DFT results

compound & symmetry & case & functional & remark & result \\
\hline
reaction AlH3Cl* + Cu* → AlH2Cl* + CuH* on Cu(111) & - & - & RPBE//rev-vdW-DF2 & this method puts whole depositions too far uphill & reaction energy (each species adsorbed separately) 0.20 eV \\
PdSi & Pnma & randomly placed Si vacancies, 6.2 per 100 lattice sites, or 12% of the Si sites, atoms at rest, averaged over directions & PBEsol + Kubo-Greenwood & not checked against measurements; a cell changed shape, which a film might not allow & residual resistivity 94.6 μΩ cm; residual resistivity per defect concentration 15 μΩ cm per % of sites \\
α-Al2O3 & R-3c & interstitial N, charge 0, spin 1/2, about C1 symmetry, nucleus: Al with 6 O at 1.72 to 1.98 Å, 2.51 Å from the atom with the most spin & r2SCAN on HSE06 geometries & - & quadrupole coupling eQVzz/h of ²⁷Al -15.2 MHz; net spin on the atom (in its Voronoi cell) 0.004 electrons \\
amorphous SiO2 with 4.1 OH per nm² & - & C atom (in C6H16NSi; bonded to 3 H and C; one of 4 alike) of reacted SiH3(NiPr2) (split into C6H16NSi (on O) and H (on Si)), coverage 0.69 per nm² & r2SCAN+rVV10 & one small patch, and a learned potential made the glass; the surface is metastable, as it has a lower form; other products may be lower & bond length C-H 1.09 Å; bond length C-C 1.53 Å; height above the adsorbate-free surface's top heavy atom -0.4 Å \\
Mo2C & Pbcn & Co migration by the vacancy mechanism, on Mo's site, paired with a vacancy of Mo, axes a < c < b, rich limits set by the pure elements or spontaneous vacancies, ignoring other compounds & PBEsol on r2SCAN geometries & the same calculation in r2SCAN missed its lab check; a lower path may be missing; diffusion in real samples may be far faster & activation energy of diffusion with equilibrium vacancies (Mo-rich) 5.17 eV; activation energy of diffusion with equilibrium vacancies (C-rich) 4.87 eV \\
step in which adsorbed CCHO and adsorbed O react to give adsorbed CCO and adsorbed OH on Mo(111) & - & - & r2SCAN+rVV10//rev-vdW-DF2 & not checked against measurements & reaction energy (each species adsorbed separately) 0.29 eV \\
perovskite polymorph of SrHfO3 & - & film orientation (001), biaxial strain 0%, space group Pnma (No. 62), pseudocubic frame with a ≤ b, single domain, temperature 0 K, constant strain & GGA-PBEsol & not checked against measurements & permittivity between fields of ±1 MV/cm (normal to the film) 29.3; polarization induced by 1 MV/cm (normal to the film) 2.51 μC/cm²; energy density stored at 1 MV/cm (normal to the film) 1.25 J/cm³ \\
gas-phase EI fragmentation Ge(SiH3) + e⁻ → [SiH3]⁺ + Ge + 2e⁻ & - & - & CCSD(T)//ωB97X-D3(BJ) & not checked against measurements; an atom's spin-orbit lowering may be too small & thermochemical threshold energy at 0 K 10.40 eV \\
amorphous In-Ga-Zn-O (In:Ga:Zn = 1:1:2) & - & Zn atom (neighbours O at 1.84, 1.91 and 2.01 Å; nearest metal Zn at 2.90 Å; 1.96 Å from the defect) at an O vacancy (charge +1; the missing O was bonded to 2 In and 2 Zn; nearest metals Zn at 2.0 Å, In at 2.1 Å, In at 2.3 Å, Zn at 2.4 Å and In at 3.2 Å) & r²SCAN & a learned potential made the glass; this form is never the stable one in HSE06 & net s spin on the atom (in its PAW sphere) 0.006 electrons; net p spin on the atom (in its PAW sphere) 0.018 electrons; net d spin on the atom (in its PAW sphere) 0.017 electrons \\
TiSi2 & Fddd & interstitial P, another low site, P takes a site of Si and pushes that atom out, P next to 5 Si and 5 Ti, host Si displaced off the lattice sites, 0.21 Å from the nearest ideal Si site & r²SCAN & - & vibrational energy ħω of P in the fixed host (lowest of three modes) 28 meV; vibrational energy ħω of P in the fixed host (middle of three modes) 33 meV; vibrational energy ħω of P in the fixed host (highest of three modes) 44 meV \\
clean W(110) & - & reaction Mo(NMe2)4 → C8H23MoN4* + H* (by C-H scission; Mo(NMe2)4 = tetrakis(dimethylamido)molybdenum) at a full inhibitor layer of acetylacetone (enol) (bound by Hacac → C5H7O2* + ½ H2; 2.7 per nm²), less one molecule per cell,, simulation cell cross-section 1.48 nm² & r2SCAN+rVV10 & an unconfirmed saddle & Bader charge of the reacting W atom at the transition state 0.22 e; Bader charge of the reacting C atom at the transition state 0.16 e; Bader charge of the reacting H atom at the transition state -0.18 e \\
cubic NiAl (nickel monoaluminide) & Pm-3m, No. 221 & randomly located hydrogen interstitial defects (H_i), 6.1 defects per 100 lattice sites, static lattice, directionally averaged & LDA + Kubo-Greenwood on PBEsol geometries & not checked against measurements & residual resistivity 7.9 μΩ cm; residual resistivity per defect concentration 1.3 μΩ cm per % of sites \\
T-phase (P42/nmc) Hf0.5Zr0.5O2 (101) film with 8 layers of metal ions and vacuum on both sides & - & indices in the a, b, c = 3.6, 3.6, 5.2 Å setting, Hf/Zr alternating plane by plane, after adsorption of 4 H2O per side per 45 Å² cell & r2SCAN on r2SCAN+rVV10 geometries & not checked against measurements & energy relative to the bulk monoclinic (P21/c) phase and free H2O at 0 K 57.7 meV per cation; energy of the crystal that it was cut from relative to the bulk monoclinic (P21/c) phase 114.1 meV per cation \\
Si–C scission (cluster: Si(OSiH3)2(OH)-CH3, model for: low-k OSG, etchant: aq. OH⁻) & - & with 3 extra explicit water molecules and 1 M etchant, via an associative route & r2SCAN-D4/SMD//B3LYP-D4 & this method missed its lab check & Gibbs energy of the reactant complex relative to the separated reactants (25 °C) -14.0 kJ/mol; Gibbs energy of the first transition state relative to the separated reactants (Si-O forms and H transfer, 25 °C) 49.1 kJ/mol; Gibbs energy of the intermediate relative to the separated reactants (adduct, 25 °C) 25.1 kJ/mol; Gibbs energy of the second transition state relative to the separated reactants (Si-C breaks and H transfer, 25 °C) 125.5 kJ/mol; Gibbs energy of the product complex relative to the separated reactants (25 °C) -104.5 kJ/mol \\
amorphous InGaZnO4 of low density (5.24 g/cm³) & - & O atom (bonded to 3 In; 3.95 Å from the defect) at an O vacancy holding one H (charge -1; as H on metal; the missing O was bonded to 2 In and 1 Ga; nearest metals In at 1.6 Å, In at 2.0 Å, In at 2.9 Å, In at 3.5 Å and Ga at 3.5 Å) & r²SCAN & not checked against measurements; a learned potential made the glass; metals trap two of the electrons, and in HSE06 such forms are almost never as stable as charge +1; without the cell's charged background, about 0.2 eV higher per unit of positive charge; with the core hole its sign may differ & initial-state O 1s binding-energy shift (relative to its element's mean in the defect-free film) -0.61 eV; initial-state O 1s binding-energy shift (relative to the same atom without the defect) -0.12 eV \\
Si(001)-(2×1):H at an in-plane strain of +1.5% & - & reaction BH3(g) + H* → BH2* + H2(g) (exchange with a surface group; the two bonds swap partners) at a surface Si atom, periodic surface cell, 2.44 nm² & rev-vdW-DF2//r2SCAN+rVV10 & not checked against measurements; a higher saddle may lie on the way; no saddle was found & activation barrier (from the adsorbed state) 0.68 eV; overall barrier (largest rise from any state to a later one, desorption included) 0.68 eV \\
gaseous n-C5H12 & - & name: pentane & CCSD(T)//ωB97X-D3(BJ) & - & vertical ionization energy 11.25 eV; adiabatic ionization energy 10.19 eV \\
gas-phase dissociative electron attachment e⁻ + Hf(NEtMe)4 → Hf(NEtMe)3 + NEtMe⁻ & - & - & PBE0-D3(BJ)//ωB97X-D3(BJ) & not checked against measurements & thermochemical threshold energy at 0 K 3.44 eV \\
amorphous In-Ga-Zn oxide (In:Ga:Zn = 2:3:1) & - & O atom (bonded to 1 In and 2 Ga; 2.65 Å from the defect) at an O vacancy holding one H (charge +1; as H on metal; the missing O was bonded to 1 In, 2 Ga and 1 Zn; nearest metals Ga at 2.0 Å, Ga at 2.2 Å, Zn at 2.2 Å, In at 2.6 Å and Ga at 2.9 Å) & r²SCAN & not checked against measurements; a learned potential made the glass; includes a lasting rearrangement of the glass; without the cell's charged background, about 0.2 eV higher per unit of positive charge; with the core hole its sign may differ & initial-state O 1s binding-energy shift (relative to its element's mean in the defect-free film) 0.23 eV; initial-state O 1s binding-energy shift (relative to the same atom without the defect) -0.02 eV \\
Si3N4 (amorphous) & - & one Ar atom, transition structure at the limiting constriction of one cell, 6 Si/6 N ring, centered 1.08 Å from the closest atom of the pristine network, d_min(Ar–Si) = 2.13 Å & r2SCAN+rVV10 & a learned potential made the glass; bonds of the glass change & Bader charge of Ar -0.11 e; largest displacement of an atom of the glass 1.62 Å; strain energy of the glass 4.58 eV; strain energy that stays once the gas is removed 0.96 eV \\
symmetric tilt grain boundary (102)[010] of C11b-type WSi2 & - & - & PBEsol+SOC + Landauer transport & the same calculation in r2SCAN missed its lab check on pure metals' clean boundaries; a lower structure may exist; sensitive to the cell, as the crystal has few channels & specific resistance 8.49 fΩ m²; mean electron reflection probability 58.0 %; Landauer conductance per area 0.06832 ×10¹⁵ S/m² \\
bare Ru(0001) & - & surface Ru atom (bonded to 9 Ru, and to C and Si of the adsorbate; 0.1 Å above the adsorbate-free surface's top heavy atom) beside the adsorbed product of the step SiMe3* → SiMe2* + Me* (earlier: SiMe3(NMe2) dissociates at its bond to NMe2), coverage 0.99 per nm² & PBEsol ΔSCF on r2SCAN+rVV10 geometries & its lab check passed, but had no case like this; the product may have lower forms & core-level Ru 3d5/2 binding energy (from the Fermi level, calibrated to one measured line) 279.77 eV; core-level Ru 3d5/2 binding-energy shift (relative to the substrate's own line) -0.22 eV \\
gas-phase dissociation Hf(MeCp)2(OMe) → Hf(MeCp)2 + OCH3 & - & - & B2GP-PLYP-D3(BJ)//ωB97X-D3(BJ) & not checked against measurements; a ground state's spin is unsure & bond dissociation energy at 0 K 5.20 eV \\
reactant complex of the gas-phase reaction Hf(N(CH3)2)3Cp + HOSiH2OSiH2OH → Hf(OSiH2OSiH2OH)(N(CH3)2)2Cp + HN(CH3)2 & - & singlet; second reactant: a molecular model of a pair of neighbouring silanols; surface modeled: silica & ωB97X-D3(BJ) & - & Hf-N distance (bond that the reaction breaks) 2.07 Å; Hf-N Mayer bond order (bond that the reaction breaks) 0.90; H-O distance (bond that the reaction breaks) 0.99 Å; H-O Mayer bond order (bond that the reaction breaks) 0.82; Hf-O distance (bond that the reaction forms) 3.52 Å; Hf-O Mayer bond order (bond that the reaction forms) 0.10 \\